Simulation summary

Task: estimate the r2SCAN+rVV10 result for antipolar orthorhombic (Pbca) Hf0.5Zr0.5O2 with Mg on 3.12% of the cation sites and compensating vacancies on 1.56% of the O sites (clamped to the polar phase's (001) plane at +2% biaxial strain, in its own lowest orientation, one quasi-random Zr16Hf15MgO63 cell).
Answer: Bader charge of Mg (average) 1.77 e, Bader charge of Hf (average) 2.73 e, Bader charge of Zr (average) 2.69 e and Bader charge of O (average) -1.36 e